Calculated properties

GGA-PBEsol gives hexagonal Y₇Rh₃ (P6₃mc, no. 186) a density of states within about 0.4 eV of the Fermi level of 1.057 states/eV per atom.